Task: estimate the PBEsol result for monoclinic ordered HgSe0.2Te0.8 (#8).
Answer: atomic volume 33.5 A^3/atom

Task: estimate the PBEsol result for Al substituting for Cu in CuTi2S4 (I41/amd) (1 in 4).
Answer: electronic DOS in a window of about ±0.4 eV centered on the Fermi energy 0.542 states/eV per atom

Q: What does PBEsol give for a nanosheet of Sn2ZrSeS5 (remark: doubtful)?
A: The CBM depth below vacuum is 5.60 eV.

Task: estimate the PBE result for the (110) surface of Li3Cd (Fm-3m) (13.9 Å film) (remark: doubtful: it includes the strain energy of another functional's geometry).
Answer: surface formation energy 0.60 J m⁻²

Task: estimate the PET-OMAD-S (machine-learned potential) result for the (001) surface of face-centered cubic Pd (7.8 Å thick film).
Answer: surface formation energy 1.77 J m⁻²
As measured, Pd (fcc, Fm-3m) has a mean surface energy of 2.1 J/m².

Q: What does MS2 give for the (10-10) surface of trigonal TiHf2CN2 (#164) (5.5 Å thick film) (remark: doubtful: it includes the strain energy of another functional's geometry)?
A: The surface formation energy is 2.98 J m⁻².

Q: What does PBE give for the (11-20) surface of Cd2HgZn2S5 (R3m) (8.1 Å film)?
A: The average nearest-neighbour interatomic distance is 2.409 Å, the separation of the film's two opposite outermost atomic planes is 6.903 Å and the shortest interatomic distance is 2.278 Å.

Task: estimate the PET-OMat-S (machine-learned potential) result for a substitutional In impurity at the Sn site (In_{Sn}) in rhombohedral SnMgSb2 (#160) (substituted fraction x = 1/7).
Answer: energy of substitution 0.01 eV

Q: What does PBEsol+D3 give for the (010) surface of monoclinic Cd4BeSe2Te3 (#8) (6.5 Å thick film)?
A: The CBM depth below vacuum is 3.83 eV.

Task: estimate the r2SCAN+rVV10 result for the (11-20) surface of hexagonal RuMoN2 (#194) (5.7 Å thick film).
Answer: calculated band gap 0.00 eV

Q: What does r2SCAN give for the (10-10) surface of trigonal Ni2Pd (#164) (4.6 Å thick film)?
A: The net magnetic moment μ is 0.69 μ_B/atom.

Task: estimate the PBEsol result for a neutral Hf vacancy (V_{Hf}) in cubic Co7Hf4Ge6 (#229) (calculated in a cell of 34 atoms).
Answer: mean radial displacement of the defect's first coordination shell (positive outward) -0.069 Å and maximum host-atom displacement 0.160 Å

Q: What does PBE0@PBE give for Al5InGa2P6As2 (P1)?
A: The calculated band gap is 2.89 eV.

Task: estimate the r2SCAN result for a substitutional Sn impurity at the Zr site (Sn_{Zr}) in rhombohedral ZrHfCN (#160) (substituted fraction x = 1/7).
Answer: unit-cell parameter a 3.264 Å, lattice parameter c 16.02 Å, average distance from the impurity site to the 6 nearest atoms 2.328 Å and ΔV/V (per-atom volumes) 0.336 %

Task: estimate the PBEsol result for the (110) surface of monoclinic Mo4W3 (#12) (4.3 Å thick film).
Answer: electron work function 4.49 eV

Q: What does LDA give for tetragonal ordered Sn0.5Ge0.5S2 (#88)?
A: The m_e* is 0.18 m_e.